Computed values

r²SCAN run on amorphous Ga-Zn oxide (Ga:Zn = 1:5), O atom (bonded to 4 Zn; 2.71 Å from the defect) at an O vacancy (charge 0; the missing O was bonded to 1 Ga and 3 Zn; nearest metals Ga at 1.6 Å, Zn at 1.7 Å, Zn at 2.6 Å, Zn at 2.8 Å and Ga at 3.2 Å) (remark: not checked against measurements; a learned potential made the glass; with the core hole its sign may differ) finished: initial-state chemical shift of the O 1s binding energy from its mean in the defect-free film = 0.23 eV, initial-state chemical shift of the O 1s XPS binding energy from the same atom's defect-free value = 0.28 eV
r²SCAN run on amorphous In-Ga-Zn oxide (In:Ga:Zn = 2:1:2), O atom (bonded to 1 In, 1 Ga and 1 Zn; 2.83 Å from the defect) at an O vacancy holding one H (charge +1; as H on metal; the missing O was bonded to 1 In, 1 Ga and 1 Zn; nearest metals Ga at 1.9 Å, Zn at 2.2 Å, Zn at 2.7 Å, In at 3.0 Å and Ga at 3.7 Å) (remark: not checked against measurements; a learned potential made the glass; without the cell's charged background, about 0.2 eV higher per unit of positive charge; with the core hole its sign may differ) finished: initial-state chemical shift of the O 1s binding energy from its mean in the defect-free film = 0.21 eV, initial-state chemical shift of the O 1s XPS binding energy from the same atom's defect-free value = 0.14 eV
r²SCAN run on amorphous In-Ga-Zn oxide (In:Ga:Zn = 2:1:3), O atom (bonded to 2 In and 1 Ga; 3.23 Å from the defect) at interstitial H (charge -1; as H on metal; nearest metals In at 1.8 Å, Ga at 1.9 Å, Zn at 2.5 Å, Zn at 3.2 Å and In at 3.3 Å) (remark: not checked against measurements; a learned potential made the glass; usually not the lowest form at this charge; includes a lasting rearrangement of the glass; without the cell's charged background, about 0.2 eV higher per unit of positive charge; with the core hole its sign may differ) finished: initial-state chemical shift of the O 1s binding energy from its mean in the defect-free film = -0.42 eV, initial-state chemical shift of the O 1s XPS binding energy from the same atom's defect-free value = -0.03 eV
r²SCAN run on non-crystalline In-Zn oxide of metal composition In:Zn = 1:3, O atom (bonded to 2 In and 2 Zn; to 1 In and 3 Zn without the defect; 2.99 Å from the defect) at interstitial H (charge +1; as a hydroxyl; nearest metals Zn at 2.4 Å, Zn at 2.5 Å, In at 2.6 Å, In at 2.9 Å and Zn at 2.9 Å) (remark: not checked against measurements; a learned potential made the glass; includes a lasting rearrangement of the glass; without the cell's charged background, about 0.2 eV higher per unit of positive charge; with the core hole its sign may differ) finished: initial-state chemical shift of the O 1s binding energy from its mean in the defect-free film = -0.38 eV, initial-state chemical shift of the O 1s XPS binding energy from the same atom's defect-free value = -0.19 eV
r²SCAN run on amorphous mixed oxide of indium, gallium and zinc in the atomic proportions 3:2:1, O atom (bonded to 2 In, 1 Ga and 1 Zn; 2.74 Å from the defect) at interstitial H (charge -1; as a hydroxyl; nearest metals Zn at 2.2 Å, Zn at 2.4 Å, Zn at 2.5 Å, In at 3.0 Å and In at 3.1 Å) (remark: not checked against measurements; a learned potential made the glass; the structure isn't a minimum in HSE06; it may ionize in a larger cell; metals trap two of the electrons, and in HSE06 such forms are almost never as stable as charge +1; without the cell's charged background, about 0.2 eV higher per unit of positive charge; with the core hole its sign may differ) finished: initial-state chemical shift of the O 1s binding energy from its mean in the defect-free film = 0.03 eV, initial-state chemical shift of the O 1s XPS binding energy from the same atom's defect-free value = -0.06 eV
r²SCAN run on non-crystalline Ga-Zn oxide of metal composition Ga:Zn = 1:2, O atom (of a hydroxyl; neighbours Ga at 1.91 Å (which has 4 O), Zn at 2.02 Å (4 O); H at 0.984 Å; 0.98 Å from the defect) at interstitial H (charge +1; as a hydroxyl; nearest metals Ga at 2.5 Å, Zn at 2.5 Å, Zn at 2.8 Å, Ga at 3.0 Å and Zn at 3.3 Å) (remark: not checked against measurements; a learned potential made the glass; includes a lasting rearrangement of the glass; without the cell's charged background, about 0.2 eV higher per unit of positive charge; with the core hole its sign may differ) finished: initial-state chemical shift of the O 1s binding energy from its mean in the defect-free film = 0.67 eV, initial-state chemical shift of the O 1s XPS binding energy from the same atom's defect-free value = 0.91 eV
r²SCAN run on amorphous mixed oxide of indium, gallium and zinc in the atomic proportions 3:1:1, O atom (bonded to 3 In and 1 Ga; 2.84 Å from the defect) at an O vacancy with one H 3.6 Å away (charge -1; as H on metal; the missing O was bonded to 3 In; the metals nearest to the vacant site are Ga at 1.7 Å, In at 1.7 Å, In at 2.3 Å, In at 3.1 Å and In at 3.1 Å) (remark: not checked against measurements; a learned potential made the glass; it may ionize in a larger cell; metals trap two of the electrons, and in HSE06 such forms are almost never as stable as charge +1; without the cell's charged background, about 0.2 eV higher per unit of positive charge; with the core hole its sign may differ) finished: initial-state chemical shift of the O 1s binding energy from its mean in the defect-free film = -0.14 eV, initial-state chemical shift of the O 1s XPS binding energy from the same atom's defect-free value = 0.22 eV
r²SCAN run on a-In₂O₃, O atom (bonded to 4 In; 2.72 Å from the defect) at interstitial H (charge +1; as a hydroxyl; nearest metals In at 2.5 Å, In at 2.6 Å, In at 2.7 Å, In at 2.8 Å and In at 3.0 Å) (remark: not checked against measurements; a learned potential made the glass; without the cell's charged background, about 0.2 eV higher per unit of positive charge; with the core hole its sign may differ) finished: initial-state chemical shift of the O 1s binding energy from its mean in the defect-free film = -0.22 eV, initial-state chemical shift of the O 1s XPS binding energy from the same atom's defect-free value = 0.05 eV